formula  space group  case  functional  remark  result
decomposition of surface-bound PF3 to surface-bound PF2 and fluorine adatom on Co(0001)  -  -  harmonic transition-state theory on r2SCAN+rVV10//rev-vdW-DF2  the same calculation in rev-vdW-DF2 missed its lab check on barriers  log10 of the rate constant of the forward reaction in s⁻¹ at 200 °C 1.4; log10 of the rate constant of the forward reaction in s⁻¹ at 300 °C 3.4; log10 of the rate constant of the forward reaction in s⁻¹ at 400 °C 4.8; log10 of the reverse reaction rate per site in s⁻¹ at unit coverages and 300 °C 2.3; log10 of the reaction probability per incident gas molecule at 300 °C 0.0
the gas-phase reaction MoF4Cl → MoF3Cl + F  -  -  a collision-limit estimate on CCSD(T)//PBE0-D3(BJ)  not checked against measurements  upper limit of log10 k∞ (k∞ in s⁻¹) at 200 °C -23.4; upper limit of log10 k∞ (k∞ in s⁻¹) at 300 °C -16.3; upper limit of log10 k∞ (k∞ in s⁻¹) at 400 °C -11.3
HfF4(100) slab  -  top Hf atom (originally bonded to 6 F) carrying 3 I (the surface has 3 F fewer), surface area of 1.52 nm² per cell  r2SCAN+rVV10  -  Bader charge of the Hf atom 2.55 e; Σq_Bader over the ligands -1.52 e; outward displacement of the Hf atom 0.13 Å; smallest bond length linking the hafnium atom to the surface 2.06 Å; Nb(Hf–surface), remaining 4
bare W(110) surface  -  reaction HfCp(NMe2)3 → C11H22HfN3* + H* (by C-H scission; HfCp(NMe2)3 = (cyclopentadienyl)tris(dimethylamido)hafnium) at a full inhibitor layer of methanesulfonic acid (bound by MeSO3H → CH3SO3* + ½ H2; 6.1 per nm²), A = 1.48 nm² per cell  optB88-vdW//r2SCAN+rVV10  not checked against measurements; an inhibitor lifts off the surface, over an unknown barrier; an unconfirmed saddle; includes a rearrangement of the surface; the inhibitors move aside, over an unknown barrier  transition-state energy relative to the separated reactants 0.32 eV; Ea from the adsorbed state 1.33 eV; change in transition-state energy due to the inhibitor (inhibited − uninhibited, most favorable site on each) 2.84 eV
gas-phase dissociation GeF4(PMe3)⁻ (in loosely held pieces) → GeF3(PMe3)⁻ (as loosely held pieces) + F  -  -  ωB97M-V//ωB97X-D3(BJ)  not checked against measurements  energy of dissociation at 0 K 2.82 eV
amorphous SiOₓ with x = 1.5 (modelled as Si44O66)  -  reaction Si-O + HF → Si-F + H-O of one molecule with one Si-O bond, at one 1.66 Å bond picked for a low transition state, with the attacked Si bonded to 3 O and 1 Si, and the leaving O to 2 Si at an angle of 121° to the bond  transition-state theory on r2SCAN+rVV10  not checked against measurements; the glass is a bond-switching model; the highest of 2 saddles; no tunnelling or back reaction  lg A at 900 °C (prefactor A in s⁻¹, incl. ZPVE contribution) 12.4
hcp Ca  #194  -  TASK  not checked against measurements  AFS (sum of spin-up and spin-down) 22.2 Å⁻²; average Fermi velocity 6.10 ×10⁵ m/s; DOS at EF 1.08 states/(eV atom)
cleavage of the B–O bond in the borosilicate glass model cluster B(OH)2-OSi(OH)3 by aqueous H2SO4  -  3 more waters included explicitly, 1 mol dm⁻³ etchant with its components already associated, proceeds associatively  ωB97M-V/C-PCM//B3LYP-D4  this method missed its lab check; the change with temperature is unreliable  log₁₀(k_TST/s⁻¹) per bond (80 °C, [preassociated etchant] = 1 M) 2.2; log₁₀(k_TST/s⁻¹) per bond (160 °C, [preassociated etchant] = 1 M) 2.1
pristine InP(110)  -  reaction As (adatom) + P (top layer) → As (top layer) + P (adatom) (incorporation of an adatom), in-plane supercell area of 1.47 nm²  r2SCAN+rVV10  not checked against measurements  incorporation energy (negative if favourable) -0.01 eV
CH3CH(CH3)NCHCHNC(CH3)CH3(ads) → CH3CH(CH3)NCHCHNC(CH2)CH3(ads) + H(ads) on CoAl(110) with mixed Al/Co termination  -  -  rev-vdW-DF2  this method missed its lab check; the program warned about an electronic state  activation barrier relative to the adsorbed reactant 0.77 eV
amorphous multicomponent oxide with In, Ga and Zn cations in a mole ratio of 2:2:1  -  Ga atom (bonded to 4 O at 1.82 to 1.94 Å), quenched, defect-free, sample ID 1  HSE06 on r2SCAN geometries  such values missed their lab check; a learned potential made the glass  ⁷¹Ga NMR quadrupolar coupling parameter C_Q 21.2 MHz
WSi2  #139  vacancy-mediated Ag diffusion, substitutional on the Si site, paired with V_Si  r2SCAN meta-GGA  not checked against measurements; activation energies built on it missed their lab check  barrier to migration parallel to the (001) plane 0.67 eV; upper bound on the migration barrier for three-dimensional diffusion 1.72 eV; highest saddle-point energy for solute jumps, relative to the most stable solute–vacancy pair 0.37 eV